At the an optimally tuned hybrid (PBE-based, with a spin-orbit correction) level, La<sub>2</sub>O<sub>2</sub>(O<sub>2</sub>) (C2/m) shows a calculated difference between the minimum direct gap and the fundamental gap with the optimally tuned hybrid functional of 0.13 eV.

At the an optimally tuned hybrid (PBE-based, with a spin-orbit correction) level, Hg<sub>3</sub>BeS<sub>4</sub> (I-42m) shows a calculated difference between the minimum direct gap and the fundamental gap with the optimally tuned hybrid functional of 0.00 eV.

At the an optimally tuned hybrid (PBE-based, with a spin-orbit correction) level, Sr<sub>2</sub>Br<sub>3</sub>F<sub>13</sub> (P-1) shows a calculated difference between the minimum direct gap and the fundamental gap with the optimally tuned hybrid functional of 0.00 eV.

At the an optimally tuned hybrid (PBE-based, with a spin-orbit correction) level, KICl<sub>2</sub> (Pnma) shows a calculated difference between the minimum direct gap and the fundamental gap with the optimally tuned hybrid functional of 0.06 eV.

According to an optimally tuned hybrid (PBE-based, with a spin-orbit correction), BaTaVO<sub>6</sub> (Pmc2<sub>1</sub>) has a calculated difference between the minimum direct gap and the fundamental gap with the optimally tuned hybrid functional of 0.52 eV.

According to an optimally tuned hybrid (PBE-based, with a spin-orbit correction), HfGe<sub>4</sub>S<sub>6</sub> (P-1) has a calculated difference between the minimum direct gap and the fundamental gap with the optimally tuned hybrid functional of 0.17 eV.

According to an optimally tuned hybrid (PBE-based), BP3O6N2 (C2) has a calculated difference between the minimum direct gap and the fundamental gap with the optimally tuned hybrid functional of 0.54 eV, a tuned short-range exact-exchange mixing parameter of 33.3 % and a WF spread Ω for the orbital used to tune the hybrid of 1.52 Å².

At the an optimally tuned hybrid (PBE-based, with a spin-orbit correction) level, CsCuHg5As4Te4Se8 (I-4) shows a calculated difference between the minimum direct gap and the fundamental gap with the optimally tuned hybrid functional of 0.03 eV.

At the an optimally tuned hybrid (PBE-based) level, wurtzite AlN (P63mc) shows a calculated difference between the minimum direct gap and the fundamental gap with the optimally tuned hybrid functional of 0.00 eV, a tuned short-range exact-exchange mixing parameter of 30.0 % and a WF spread Ω for the orbital used to tune the hybrid of 1.29 Å².

At the an optimally tuned hybrid (PBE-based, with a spin-orbit correction) level, InGaP2 (P3m1) shows a calculated difference between the minimum direct gap and the fundamental gap with the optimally tuned hybrid functional of 0.00 eV.

At the an optimally tuned hybrid (PBE-based, with a spin-orbit correction) level, B1 MgSe shows a calculated difference between the minimum direct gap and the fundamental gap with the optimally tuned hybrid functional of 0.98 eV.

According to an optimally tuned hybrid (PBE-based, with a spin-orbit correction), Li<sub>2</sub>GaGeO<sub>3</sub>N (Pmn2<sub>1</sub>) has a calculated difference between the minimum direct gap and the fundamental gap with the optimally tuned hybrid functional of 0.07 eV.

According to an optimally tuned hybrid (PBE-based), c-BN has a calculated difference between the minimum direct gap and the fundamental gap with the optimally tuned hybrid functional of 4.87 eV, a tuned short-range exact-exchange mixing parameter of 30.1 % and a WF spread Ω for the orbital used to tune the hybrid of 1.15 Å².

According to an optimally tuned hybrid (PBE-based, with a spin-orbit correction), Cu<sub>2</sub>ZnBr<sub>4</sub> (I-42m) has a calculated difference between the minimum direct gap and the fundamental gap with the optimally tuned hybrid functional of 0.00 eV.

At the an optimally tuned hybrid (PBE-based, with a spin-orbit correction) level, CaZr(AsO<sub>4</sub>)<sub>2</sub> (I-4m2) shows a calculated difference between the minimum direct gap and the fundamental gap with the optimally tuned hybrid functional of 0.00 eV.

At the an optimally tuned hybrid (PBE-based, with a spin-orbit correction) level, GaTaO4 (Pnc2) shows a calculated difference between the minimum direct gap and the fundamental gap with the optimally tuned hybrid functional of 0.17 eV.